First-principles data

When AgCl (Fm-3m) is measured, the static permittivity is 12.3 (at 2 MHz). Within DFT (LDA), rock-salt AgCl in Fm-3m, no. 225 is found to have a static relative permittivity of 11.5.
When unstrained MgS (rock salt, Fm-3m) is measured, the static permittivity is 11. B1 MgS ((111) in-plane biaxial strain of +2.25%, no out-of-plane cell relaxation) was studied in DFT-PBEsol, where its static relative permittivity equals 17.4.